Calculated properties

Crystal & Symmetry & Method & Result \\
\hline
monoclinic HfVTe4 & #10 & r2SCAN+rVV10 & magnetic moment per atom 0.2 μB per atom \\
tetragonal Hf2FeCo & #123 & r2SCAN & volume-specific absorption cross-section σ_abs/V of a small sphere in H₂O (400–700 nm) 11 μm²/μm³; volume-specific absorption cross-section σ_abs/V of a small sphere in H₂O (700–1350 nm) 7.1 μm²/μm³ \\